{"compound": "monoclinic Ti4Nb2Mn", "space_group": "C2/m", "method": "r2SCAN meta-GGA", "average partial charge on titanium by Bader partitioning [e]": 0.67, "average partial charge on niobium by Bader partitioning [e]": -0.72, "average partial charge on manganese by Bader partitioning [e]": -1.25}
{"compound": "trigonal SrFeIO6", "space_group": "P312", "method": "r2SCAN meta-GGA", "average partial charge on strontium by Bader partitioning [e]": 1.72, "average partial charge on iron by Bader partitioning [e]": 1.88, "average partial charge on iodine by Bader partitioning [e]": 3.64, "average partial charge on oxygen by Bader partitioning [e]": -1.21}
{"compound": "orthorhombic strontium azide", "space_group": "Fddd", "method": "r2SCAN meta-GGA", "average partial charge on strontium by Bader partitioning [e]": 1.67, "average partial charge on nitrogen by Bader partitioning [e]": -0.28}
{"compound": "Ti2V3Ni", "space_group": "R-3m", "method": "r2SCAN meta-GGA", "average partial charge on titanium by Bader partitioning [e]": 1.17, "average partial charge on vanadium by Bader partitioning [e]": -0.22, "average partial charge on nickel by Bader partitioning [e]": -1.68}
{"compound": "orthorhombic CrVO2Br2", "space_group": "Pmm2", "method": "r2SCAN+U+rVV10", "average partial charge on chromium by Bader partitioning [e]": 1.75, "average partial charge on vanadium by Bader partitioning [e]": 1.85, "average partial charge on oxygen by Bader partitioning [e]": -1.26, "average partial charge on bromine by Bader partitioning [e]": -0.54}
{"compound": "V5W2Al", "space_group": "I4/mmm", "method": "r2SCAN meta-GGA", "average partial charge on vanadium by Bader partitioning [e]": 0.48, "average partial charge on tungsten by Bader partitioning [e]": -1.23, "average partial charge on aluminum by Bader partitioning [e]": 0.04}
{"compound": "BaCoIn6", "space_group": "P4/mmm", "method": "r2SCAN meta-GGA", "average partial charge on barium by Bader partitioning [e]": 1.21, "average partial charge on cobalt by Bader partitioning [e]": -0.27, "average partial charge on indium by Bader partitioning [e]": -0.16}
{"compound": "hexagonal Sc2Fe3Ir", "space_group": "P63/mmc", "method": "r2SCAN meta-GGA", "average partial charge on scandium by Bader partitioning [e]": 1.50, "average partial charge on iron by Bader partitioning [e]": -0.34, "average partial charge on iridium by Bader partitioning [e]": -1.98}
{"compound": "tetragonal Sc5SbTe4", "space_group": "I4/m", "method": "r2SCAN+rVV10", "average partial charge on scandium by Bader partitioning [e]": 1.53, "average partial charge on antimony by Bader partitioning [e]": -1.79, "average partial charge on tellurium by Bader partitioning [e]": -1.46}
{"compound": "triclinic Fe4OF6", "space_group": "P-1", "method": "r2SCAN+U", "average partial charge on iron by Bader partitioning [e]": 1.56, "average partial charge on oxygen by Bader partitioning [e]": -1.36, "average partial charge on fluorine by Bader partitioning [e]": -0.82}
{"compound": "cubic Tl7Sb2", "space_group": "Im-3m", "method": "r2SCAN+rVV10", "average partial charge on thallium by Bader partitioning [e]": 0.14, "average partial charge on antimony by Bader partitioning [e]": -0.49}
{"compound": "cubic YAg3Ni4O12", "space_group": "Im-3", "method": "r2SCAN+U", "average partial charge on silver by Bader partitioning [e]": 1.24, "average partial charge on yttrium by Bader partitioning [e]": 2.29, "average partial charge on nickel by Bader partitioning [e]": 1.48, "average partial charge on oxygen by Bader partitioning [e]": -0.99}
{"compound": "monoclinic Cr2Mn4Ga3N3", "space_group": "C2/c", "method": "r2SCAN meta-GGA", "average partial charge on chromium by Bader partitioning [e]": 1.11, "average partial charge on manganese by Bader partitioning [e]": 0.97, "average partial charge on gallium by Bader partitioning [e]": -0.43, "average partial charge on nitrogen by Bader partitioning [e]": -1.60}
{"compound": "orthorhombic Nb12RuAl3", "space_group": "Pmmm", "method": "r2SCAN meta-GGA", "average partial charge on niobium by Bader partitioning [e]": 0.21, "average partial charge on ruthenium by Bader partitioning [e]": -1.67, "average partial charge on aluminum by Bader partitioning [e]": -0.28}
{"compound": "orthorhombic Ba4MgAu3", "space_group": "Pmm2", "method": "r2SCAN meta-GGA", "average partial charge on barium by Bader partitioning [e]": 1.11, "average partial charge on magnesium by Bader partitioning [e]": 0.14, "average partial charge on gold by Bader partitioning [e]": -1.52}
{"compound": "U3Pt3Sb4", "space_group": "I-43d", "method": "r2SCAN meta-GGA", "average partial charge on uranium by Bader partitioning [e]": 1.69, "average partial charge on platinum by Bader partitioning [e]": -1.35, "average partial charge on antimony by Bader partitioning [e]": -0.25}
{"compound": "TlOsO4", "space_group": "I41/a", "method": "r2SCAN meta-GGA", "average partial charge on thallium by Bader partitioning [e]": 0.90, "average partial charge on osmium by Bader partitioning [e]": 2.60, "average partial charge on oxygen by Bader partitioning [e]": -0.87}
{"compound": "La5AuS4", "space_group": "C2/m", "method": "r2SCAN+rVV10", "average partial charge on lanthanum by Bader partitioning [e]": 1.59, "average partial charge on gold by Bader partitioning [e]": -1.74, "average partial charge on sulfur by Bader partitioning [e]": -1.55}
{"compound": "orthorhombic K2AsH", "space_group": "Cmcm", "method": "r2SCAN+rVV10", "average partial charge on potassium by Bader partitioning [e]": 0.76, "average partial charge on arsenic by Bader partitioning [e]": -1.13, "average partial charge on hydrogen by Bader partitioning [e]": -0.40}
{"compound": "orthorhombic Ta2VRh5", "space_group": "Pbam", "method": "r2SCAN meta-GGA", "average partial charge on tantalum by Bader partitioning [e]": 1.45, "average partial charge on vanadium by Bader partitioning [e]": 1.10, "average partial charge on rhodium by Bader partitioning [e]": -0.80}
{"compound": "orthorhombic SrCr2B6", "space_group": "Immm", "method": "r2SCAN meta-GGA", "average partial charge on strontium by Bader partitioning [e]": 1.32, "average partial charge on chromium by Bader partitioning [e]": 1.00, "average partial charge on boron by Bader partitioning [e]": -0.55}
{"compound": "tetragonal La6CoRuSn2", "space_group": "I4/mmm", "method": "r2SCAN meta-GGA", "average partial charge on lanthanum by Bader partitioning [e]": 1.13, "average partial charge on cobalt by Bader partitioning [e]": -1.34, "average partial charge on ruthenium by Bader partitioning [e]": -1.48, "average partial charge on tin by Bader partitioning [e]": -1.98}
{"compound": "monoclinic TlNpGeSe3", "space_group": "P21/m", "method": "r2SCAN+rVV10", "average partial charge on thallium by Bader partitioning [e]": 0.59, "average partial charge on neptunium by Bader partitioning [e]": 1.75, "average partial charge on germanium by Bader partitioning [e]": 0.57, "average partial charge on selenium by Bader partitioning [e]": -0.97}
{"compound": "tetragonal Zr4PtGa", "space_group": "P4/mcc", "method": "r2SCAN meta-GGA", "average partial charge on zirconium by Bader partitioning [e]": 0.87, "average partial charge on platinum by Bader partitioning [e]": -1.91, "average partial charge on gallium by Bader partitioning [e]": -1.57}